- Mg2Cd2TeSe3 (space group C2): r2SCAN+rVV10 Bader volume averaged over Mg sites 7.0 Å3, Bader volume averaged over Cd sites 22.6 Å3, Bader volume averaged over Te sites 48.8 Å3, Bader volume averaged over Se sites 40.6 Å3
- Sr$_2$BiMnS$_5$ (space group Cmc2$_1$): r2SCAN Bader volume averaged over Sr sites 18.8 Å3, Bader volume averaged over Bi sites 22.5 Å3, Bader volume averaged over Mn sites 12.1 Å3, Bader volume averaged over S sites 29.8 Å3
- AgCuSe$_2$ (space group C2/m): r2SCAN Bader volume averaged over Ag sites 20.1 Å3, Bader volume averaged over Cu sites 13.4 Å3, Bader volume averaged over Se sites 24.6 Å3
- Ge$_3$SbSe$_6$ (space group P2$_1$/m): r2SCAN+rVV10 Bader volume averaged over Ge sites 17.0 Å3, Bader volume averaged over Sb sites 24.2 Å3, Bader volume averaged over Se sites 29.5 Å3
- YMg$_2$Ge (space group P4/mmm): r2SCAN Bader volume averaged over Y sites 18.3 Å3, Bader volume averaged over Mg sites 14.5 Å3, Bader volume averaged over Ge sites 39.5 Å3
- Y$_4$Ag$_3$Al (space group P4/mmm): r2SCAN Bader volume averaged over Y sites 17.3 Å3, Bader volume averaged over Ag sites 30.2 Å3, Bader volume averaged over Al sites 30.4 Å3
- Sr2NiIr3Sn4 (space group P-4m2): r2SCAN Bader volume averaged over Sr sites 18.6 Å3, Bader volume averaged over Ni sites 17.2 Å3, Bader volume averaged over Ir sites 27.4 Å3, Bader volume averaged over Sn sites 21.1 Å3
- PbPa$_2$O$_6$ (space group P-3m1): r2SCAN Bader volume averaged over Pb sites 20.4 Å3, Bader volume averaged over Pa sites 15.2 Å3, Bader volume averaged over O sites 13.0 Å3
- ScHf$_2$Al$_6$ (space group P6/mmm): r2SCAN Bader volume averaged over Sc sites 11.9 Å3, Bader volume averaged over Hf sites 16.7 Å3, Bader volume averaged over Al sites 18.9 Å3
- Y$_2$Zn$_5$Si (space group Cmcm): r2SCAN Bader volume averaged over Y sites 16.0 Å3, Bader volume averaged over Zn sites 17.3 Å3, Bader volume averaged over Si sites 25.9 Å3
- SrCoOsO$_6$ (space group P312): r2SCAN+U Bader volume averaged over Sr sites 17.6 Å3, Bader volume averaged over Co sites 7.0 Å3, Bader volume averaged over Os sites 9.6 Å3, Bader volume averaged over O sites 13.8 Å3
- ZrPd$_4$Pt (space group Cmmm): r2SCAN Bader volume averaged over Zr sites 11.9 Å3, Bader volume averaged over Pd sites 16.0 Å3, Bader volume averaged over Pt sites 18.6 Å3
- PtAu$_{14}$Zn (space group Amm2): r2SCAN Bader volume averaged over Pt sites 18.1 Å3, Bader volume averaged over Au sites 17.5 Å3, Bader volume averaged over Zn sites 11.5 Å3
- Mn$_3$Co$_4$Ge (space group I4/mmm): r2SCAN Bader volume averaged over Mn sites 10.3 Å3, Bader volume averaged over Co sites 11.9 Å3, Bader volume averaged over Ge sites 13.2 Å3
- C2H8B2F6LiNO (space group Cmcm): r2SCAN+rVV10 Bader volume averaged over Li sites 2.9 Å3, Bader volume averaged over B sites 1.1 Å3, Bader volume averaged over C sites 9.1 Å3, Bader volume averaged over O sites 16.1 Å3, Bader volume averaged over N sites 9.1 Å3, Bader volume averaged over H sites 5.2 Å3
- lithium hexafluoroarsenate (LiAsF$_6$) (space group R-3): r2SCAN Bader volume averaged over Li sites 3.0 Å3, Bader volume averaged over As sites 5.0 Å3, Bader volume averaged over F sites 14.0 Å3